monoclinic CeFe₂Br₈ (space group C2/m, no. 12) | r²SCAN+U+rVV10 shifted to the HSE06 gap | static refractive index n(0) 2.48 | optical dielectric constant 6.15 | 589 nm refractive index 1.98 | long-wavelength Δn 0.870 | double refraction for 589 nm light 0.207 | direct optical absorption onset E_onset at 1 μm⁻¹ 0.54 eV